DFT results

potassium lithium titanium arsenide (K₂LiTiAs₂) in Ibam by r²SCAN+rVV10 -> calculated Eg (direct) 0.81 eV